First-principles data

amorphous Al2O3 with 7.2 OH/nm², reaction [C6H5N]H* + MoO2(acac)2 → [C6H5N]MoO2(acac)* + Hacac (MoO2(acac)2 = bis(acetylacetonato)dioxomolybdenum) at a full inhibitor layer of aniline (bound by aniline + OH* → C6H6N* + H2O; 4.5 per nm²), 1.11 nm² cell, gas at 10 Pa / transition-state theory on optB88-vdW//r2SCAN+rVV10 (remark: not checked against measurements; from a constrained structure, not a true saddle; one patch of a glass that a learned potential made; the slab has a lower form; with estimated vibrations) / log10 of the reaction probability per impingement at T = 250 °C -44.5
Cu(100) (clean surface), reaction Ru(tmm)(CO)3 → C7H5O3Ru* + H* (by C-H scission; Ru(tmm)(CO)3 = tricarbonyl(trimethylenemethane)ruthenium), 1.01 nm² cell, gas at 10 Pa / transition-state theory on r2SCAN+rVV10 (remark: this method missed its lab check on sticking probabilities; assumes that the H is carried off; the adsorbed molecule has a nearly broken bond) / log10 of the net rate per site in s⁻¹ at 150 °C, ignoring competing reactions -5.7 / log10 of the net rate per site in s⁻¹ at 250 °C, ignoring competing reactions -2.2 / log10 of the net rate per site in s⁻¹ at 350 °C, ignoring competing reactions 0.2 / log10 of the net rate per site in s⁻¹ at 450 °C, ignoring competing reactions 1.9
bare Ru(0001), reaction Ru(EtCp)2 → C14H17Ru* + H* (by C-H scission; Ru(EtCp)2 = bis(ethylcyclopentadienyl)ruthenium) at a full inhibitor layer of acetone (bound by acetone → C3H5O* + ½ H2; 4.4 per nm²), 1.57 nm² cell / r2SCAN+rVV10 (remark: a spectator ligand has slipped on or left its metal; an unconfirmed saddle; the inhibitors move aside, over an unknown barrier) / transition-state C–H distance (reacting atoms) 1.45 Å / transition-state H–Ru distance (reacting atoms) 1.73 Å / transition-state C–Ru distance (reacting atoms) 2.16 Å
amorphous HfO2 with 6.7 OH/nm², reaction C3H7O* + H2O → iPrOH + OH* at a full inhibitor layer of isopropanol (bound by iPrOH + OH* → C3H7O* + H2O; 5.0 per nm²), 1.19 nm² cell, gas at 10 Pa / transition-state theory on optB88-vdW//r2SCAN+rVV10 (remark: r2SCAN+rVV10 missed its lab check on layers' densities and losses; an unconfirmed saddle; one patch of a glass that a learned potential made; the top comes before the co-reactant splits; with estimated vibrations) / Arrhenius activation energy of the reaction from the adsorbed state at 250 °C 0.92 eV / log10(k/s⁻¹) from the adsorbed state at 250 °C 6.5 / log10 of the reaction probability per impingement at T = 250 °C -3.0